Computed values

gaseous InH2(NEtMe), name: (ethylmethylamido)dihydridoindium
functional: G0W0@ωB97X-D3(BJ)//ωB97X-D3(BJ)
remark: not checked against measurements
negative of the energy of occupied level 2 relative to vacuum, counted from the highest, degenerate levels grouped: 10.6 eV
negative of the energy of occupied level 3 relative to vacuum, counted from the highest, degenerate levels grouped: 10.7 eV
negative of the energy of occupied level 4 relative to vacuum, counted from the highest, degenerate levels grouped: 12.4 eV
negative of the energy of occupied level 5 relative to vacuum, counted from the highest, degenerate levels grouped: 12.6 eV
negative of the energy of occupied level 6 relative to vacuum, counted from the highest, degenerate levels grouped: 13.4 eV
negative of the energy of occupied level 7 relative to vacuum, counted from the highest, degenerate levels grouped: 13.6 eV

a-In–Ga–Zn–O with cation ratio In:Ga:Zn = 1:3:6, Ga atom (neighbours O at 1.83, 1.85, 1.88 and 2.00 Å; nearest metal Zn at 3.10 Å; 2.0 Å from the defect) at an O vacancy (charge +2; the missing O was bonded to 1 Ga and 3 Zn; nearest metals Ga at 2.0 Å, Zn at 2.1 Å, Zn at 2.7 Å, Zn at 2.8 Å and Ga at 3.4 Å)
functional: DFT-r2SCAN
remark: such values missed their lab check; a learned potential made the glass
quadrupole interaction constant C_Q of the ⁷¹Ga nucleus: 20.5 MHz
EFG asymmetry parameter η: 0.40

P42/nmc-phase ZrO2 with 3.12% Mg cation substitution, charge-compensated by vacancies on 1.56% of O sites, plus uncompensated vacancies on another 1.56% of O sites, 0 GPa, Zr31MgO62 quasirandom supercell, single configuration
functional: DFT-r2SCAN
remark: not checked against measurements
mean optical dielectric constant: 5.22

a-In–Ga–Zn–O with cation ratio In:Ga:Zn = 4:2:3, H atom (neighbours Zn at 1.68 Å (which has 3 O), Zn at 1.70 Å (3 O); nearest O at 2.69 and 2.73 Å) at an O vacancy holding one H (charge 0; as H on metal; the missing O was bonded to 1 In, 1 Ga and 2 Zn; nearest metals Zn at 1.8 Å, Ga at 1.9 Å, Zn at 2.1 Å, In at 2.6 Å and Zn at 3.3 Å)
functional: DFT-r2SCAN
remark: a learned potential made the glass; it may ionize in a larger cell; this form is never the stable one in HSE06
site-projected s spin magnetisation (PAW sphere): 0.025 electrons

amorphous InGaZnO4 surface carrying 6.9 × 10¹⁴ OH/cm², band of the O-H stretch of OH bonded to Ga and In (one mode per cell) at the reacting site after the step O-HfCl3* + H2O → O-HfCl2(OH)* + HCl (earlier: HfCl4 binds at O-H and loses Cl as HCl), 1.2 nm² per periodic cell
functional: DFT-PBEsol
remark: not checked against measurements; one small patch, and a learned potential made the glass; other bonds also changed, which the equation doesn't show; the product may have lower forms; rough, from few k-points
sum of the two in-plane components of the infrared intensity per cell: 150 km/mol

hydroxyl-terminated monoclinic HfO2(-111) with 2.3 terminal and 2.3 bridged OH per nm², gain peak (mostly the bend of CH bonded to two C and Hf; the highest in wavenumber of 4 such) in the infrared difference spectrum (after less before, reacting groups only, field normal to the surface, 20 cm-1 line width) of the step O-H* + HfCp2Cl2 → O-Hf(C5H5)2Cl* + HCl, 1.3 nm² per periodic cell
functional: r2SCAN+rVV10
remark: not checked against measurements; other bonds also changed, which the equation doesn't show; the product may have lower forms
increase in infrared intensity per cell (equivalent single line of the same height): 2.1 km/mol

3C-SiC in F-43m, Cu on Si's site, 3C polytype, charge -2, spin 1/2, about C1 symmetry, nucleus: Si with 4 C at 1.83 to 1.91 Å, 3.05 Å from the atom with the most spin
functional: DFT-HSE06
remark: the isotropic part lacks core polarization
eigenvalue of A(²⁹Si) closest to zero: 7.48 MHz
intermediate-magnitude principal value of the ²⁹Si hyperfine tensor: 8.77 MHz
silicon-29 hyperfine interaction along the principal axis of strongest coupling: 9.13 MHz

conversion of surface-bound CH3OH to surface-bound CH2OH and one H adatom on Ir(211) with acac preadsorbed at an areal density of 1.6 nm⁻², 1.82 nm² cell, acac: acetylacetonate
functional: optB88-vdW//rev-vdW-DF2
remark: the same calculation in rev-vdW-DF2 missed its lab check on clean surfaces' barriers; the layer has a lower arrangement that the search missed; the layer rearranges into a higher form than its reference, and a lower one may exist; the search may have missed a lower arrangement of the layer; any barrier to entering the layer is left out
transition-state energy referenced to the vapour-phase reactant: -0.40 eV

held-flat layered hexagonal AlN with As on the anion site at 8.33% occupancy, fully relaxed Al48N44As4 supercell
functional: DFT-r2SCAN
remark: not checked against measurements
lattice parameter a: 3.451 Å
c-axis length: 4.081 Å

conversion of surface-bound (CH3)3CNH2 to surface-bound CH3C(CH2)(CH3)NH2 and one H adatom on Mo(110) with acac preadsorbed at an areal density of 2.3 nm⁻², 1.75 nm² cell, acac: acetylacetonate
functional: harmonic transition-state theory on optB88-vdW//rev-vdW-DF2
remark: the same calculation in rev-vdW-DF2 missed its lab check on clean surfaces' barriers; the layer has a lower arrangement that the search missed; may be too fast, as any rise to the separated fragments isn't counted
log₁₀ of the forward rate constant kf (s⁻¹) at 200 °C: 5.4
log₁₀ of the forward rate constant kf (s⁻¹) at 300 °C: 6.7
log₁₀ of the forward rate constant kf (s⁻¹) at 400 °C: 7.6

orthorhombic TiSi2 in Cmcm, Bi solute, rich limits from the elemental reference phases or the onset of spontaneous vacancy formation, neglecting secondary compound phases
functional: PBEsol on r2SCAN geometries
remark: the same calculation in r2SCAN missed its lab check
Q (V_Si mechanism, equilibrium, Ti-rich, from the most stable site): 0.31 eV
Si-rich equilibrium activation enthalpy of diffusion via V_Si, with its most stable site as the zero of energy: 1.32 eV

AlClF2* → AlF2* + Cl* step on Al-terminated D0₂₃-ZrAl3(110)
functional: RPBE//rev-vdW-DF2
remark: this method puts whole depositions too far uphill
ΔE of reaction with adsorbates at infinite separation: 0.11 eV

tetragonal MoSi2 in I4/mmm, B diffusing interstitially, highest-lying saddle-point configuration for boron migration in the [001] direction, with 6 Si and 2 Mo beside the migrating atom
functional: DFT-r2SCAN
Bader charge on B: -1.41 e
B Bader volume: 10.1 Å³

*SiH3CH3 decomposition to *CH3 + *SiH3 over the Si-terminated (111) facet of CoSi2 already covered by 9.9 Cl adatoms per nm², slab cell with a surface area of 1.12 nm²
functional: rev-vdW-DF2
remark: this method missed its lab check on clean surfaces' barriers; the layer has a lower arrangement that the search missed; the surface itself rearranges; may include a further rebuilding of the surface; no saddle, and the path may rise further
barrier along the proposed path, relative to the gas-phase reactant: 3.28 eV

cubic Mo3Al in Pm-3n, vacancy-mediated migration of La, substitutional on the Mo site, paired with a Mo vacancy, chemical potentials limited by the elemental phases or spontaneous vacancy formation, competing compounds neglected
functional: optB86b-vdW on r2SCAN geometries
remark: the same calculation in r2SCAN missed its lab check; diffusion in real samples may be far faster
activation energy of diffusion with equilibrium vacancies, Mo-rich: 5.43 eV
activation energy of diffusion with equilibrium vacancies, Al-rich: 5.12 eV

the reaction AlH3* + CuI* → AlH3I* + Cu* on Al/Cu-terminated θ-CuAl2(101)
functional: rev-vdW-DF2
remark: further bonds break past the saddle
r(Cu···I) of the scissile bond in the transition structure: 3.38 Å
aluminum-iodine distance in the activated complex (bond being formed): 4.53 Å
magnitude of the TS imaginary frequency with the slab atoms held fixed: 16 cm-1
net Bader charge on the adsorbate in the activated complex: -1.74 e
ΔE_ZPE‡ for the forward reaction: -0.02 eV